First-principles data

SrSbF7 [P-1]
functional: r²SCAN shifted to the HSE06 gap
n_∞: 1.45
optical permittivity ε_opt: 2.09
index of refraction at 589 nm: 1.45
birefringence in the long-wavelength limit: 0.016
birefringence value (Δn) at λ = 589 nm: 0.017
Abbe number (ν_d): 89

KEuPSe4 [Pnma]
functional: r²SCAN+rVV10 shifted to the HSE06 gap
n_∞: 2.35
optical permittivity ε_opt: 5.51
index of refraction at 589 nm: 2.21
birefringence in the long-wavelength limit: 0.176
birefringence value (Δn) at λ = 589 nm: 0.168
direct-transition absorption onset at α = 1 × 10⁴ cm⁻¹: 1.64 eV

RbCeS2 [R-3m]
functional: r²SCAN+rVV10 shifted to the HSE06 gap
n_∞: 2.00
optical permittivity ε_opt: 3.99
index of refraction at 589 nm: 2.06
birefringence in the long-wavelength limit: 0.097
birefringence value (Δn) at λ = 589 nm: 0.116
Abbe number (ν_d): 20

C13H12O5 [P21]
functional: r²SCAN+rVV10 shifted to the HSE06 gap
n_∞: 1.71
optical permittivity ε_opt: 2.93
index of refraction at 589 nm: 1.75
birefringence in the long-wavelength limit: 0.044
birefringence value (Δn) at λ = 589 nm: 0.052
Abbe number (ν_d): 29

Na2CeYSe4 [P2/m]
functional: r²SCAN+rVV10 shifted to the HSE06 gap
n_∞: 2.17
optical permittivity ε_opt: 4.70
index of refraction at 589 nm: 2.24
birefringence in the long-wavelength limit: 0.105
birefringence value (Δn) at λ = 589 nm: 0.125
Abbe number (ν_d): 20

BaAgMgF6 [C2/m]
functional: r²SCAN shifted to the HSE06 gap
n_∞: 1.58
optical permittivity ε_opt: 2.51
index of refraction at 589 nm: 1.63
birefringence in the long-wavelength limit: 0.131
birefringence value (Δn) at λ = 589 nm: 0.189
Abbe number (ν_d): 13

Cs2LiErBr6 [R-3m]
functional: r²SCAN+rVV10 shifted to the HSE06 gap
n_∞: 1.80
optical permittivity ε_opt: 3.24
index of refraction at 589 nm: 1.83
birefringence in the long-wavelength limit: 0.004
birefringence value (Δn) at λ = 589 nm: 0.005
Abbe number (ν_d): 33

K3CrF6 [Fm-3m]
functional: r²SCAN+U shifted to the HSE06 gap
n_∞: 1.42
optical permittivity ε_opt: 2.03
index of refraction at 589 nm: 1.43
Abbe number (ν_d): 86
direct-transition absorption onset at α = 1 × 10⁴ cm⁻¹: 8.92 eV
computed excess of the optical onset over the energy gap: 2.86 eV